With r2SCAN+rVV10, we obtain for NOBrF<sub>4</sub> in I4cm, No. 108 an electron density of states mass of 5.3 m_e, an effective density of conduction states at 300 K of 3.1e+20 per cm³, a distance to the next conduction band of 0.00 eV, a hole mass of 11 m_e, a hole density of states mass of 20 m_e and an effective density of valence states at 300 K of 2.2e+21 per cm³.

With r2SCAN+U+rVV10, we obtain for Fr2NaMoBr6 in Fm-3m an electron density of states mass of 0.86 m_e, an effective density of conduction states at 300 K of 2e+19 per cm³, a distance to the next conduction band of its spin of 0.28 eV, a hole mass of 2.7 m_e, a hole density of states mass of 3.4 m_e and an effective density of valence states at 300 K of 1.6e+20 per cm³.

Calculations on InCs<sub>3</sub>O<sub>3</sub> in P2<sub>1</sub>/c, No. 14 with r2SCAN+rVV10 yield an electron density of states mass of 0.40 m_e, an effective density of conduction states at 300 K of 6.2e+18 per cm³, a distance to the next conduction band of 0.97 eV, a hole mass of 15 m_e, a hole density of states mass of 12 m_e and an effective density of valence states at 300 K of 1e+21 per cm³.

Calculations on C<sub>4</sub>H<sub>22</sub>Cl<sub>3</sub>O<sub>10</sub>Pr in P-1, No. 2 with r2SCAN+rVV10 yield an electron density of states mass of 0.67 m_e, an effective density of conduction states at 300 K of 1.4e+19 per cm³, a distance to the next conduction band of 0.89 eV, a hole mass of 8.4 m_e, a hole density of states mass of 7.5 m_e and an effective density of valence states at 300 K of 5.1e+20 per cm³.

With r2SCAN+rVV10, we obtain for Cs<sub>4</sub>HBr<sub>2</sub>F in P2/m, No. 10 an electron density of states mass of 0.67 m_e, an effective density of conduction states at 300 K of 1.4e+19 per cm³, a distance to the next conduction band of 0.38 eV, a hole mass of 5.8 m_e, a hole density of states mass of 5.0 m_e and an effective density of valence states at 300 K of 2.8e+20 per cm³.

Calculations on NaCdZr2F11 in C2/m with r²SCAN yield an electron density of states mass of 16 m_e, an effective density of conduction states at 300 K of 1.6e+21 per cm³, a distance to the next conduction band of 0.08 eV, a hole mass of 3.0 m_e, a hole density of states mass of 10 m_e and an effective density of valence states at 300 K of 8.2e+20 per cm³.

With r²SCAN, we obtain for ScPtAgO<sub>4</sub> in Imma, No. 74 an electron density of states mass of 1.4 m_e, an effective density of conduction states at 300 K of 4e+19 per cm³, a distance to the next conduction band of 0.03 eV, a hole mass of 2.1 m_e, a hole density of states mass of 6.1 m_e and an effective density of valence states at 300 K of 3.8e+20 per cm³.

Calculations on Ag<sub>6</sub>CaCl<sub>8</sub> in P-3, No. 147 with r2SCAN+rVV10 yield an electron density of states mass of 0.34 m_e, an effective density of conduction states at 300 K of 5e+18 per cm³, a distance to the next conduction band of 1.74 eV, a hole mass of 3.5 m_e, a hole density of states mass of 7.3 m_e and an effective density of valence states at 300 K of 5e+20 per cm³.

Calculations on C<sub>6</sub>H<sub>18</sub>N<sub>16</sub>O<sub>6</sub> in P-1, No. 2 with r2SCAN+rVV10 yield an electron density of states mass of 5.2 m_e, an effective density of conduction states at 300 K of 2.9e+20 per cm³, a distance to the next conduction band of 0.08 eV, a hole mass of 6.7 m_e, a hole density of states mass of 7.7 m_e and an effective density of valence states at 300 K of 5.4e+20 per cm³.

With r²SCAN, we obtain for SmRbCs<sub>2</sub>F<sub>6</sub> in P2<sub>1</sub>/c, No. 14 an electron density of states mass of 0.49 m_e, an effective density of conduction states at 300 K of 8.7e+18 per cm³, a distance to the next conduction band of 1.27 eV, a hole mass of 15 m_e, a hole density of states mass of 37 m_e and an effective density of valence states at 300 K of 5.7e+21 per cm³.

Calculations on Y<sub>13</sub>Lu<sub>3</sub>O<sub>24</sub> in P1, No. 1 with r²SCAN yield an electron density of states mass of 0.54 m_e, an effective density of conduction states at 300 K of 9.8e+18 per cm³, a distance to the next conduction band of 0.60 eV, a hole mass of 7.8 m_e, a hole density of states mass of 10 m_e and an effective density of valence states at 300 K of 8e+20 per cm³.

Calculations on lithium yttrium bromide (Li<sub>3</sub>YBr<sub>6</sub>) in C2/c, No. 15 with r2SCAN+rVV10 yield an electron density of states mass of 2.8 m_e, an effective density of conduction states at 300 K of 1.2e+20 per cm³, a distance to the next conduction band of 0.06 eV, a hole mass of 2.0 m_e, a hole density of states mass of 3.1 m_e and an effective density of valence states at 300 K of 1.4e+20 per cm³.